## tetragonal Br (I4/mmm)
rev-vdW-DF2 results
remark: doubtful
unit cell dimension c: 6.940 Å

## rhombohedral ZnAl4As4Te (R3m)
HSE06 results
volume: 24.0 Å³/atom